First-principles data

## loss of Cl⁻ from SbClBr$_2$ on gas-phase electron attachment to leave neutral SbBr$_2$
PBE0-D3(BJ)//ωB97X-D3(BJ) results
remark: not checked against measurements
thermochemical threshold energy at 0 K: -0.23 eV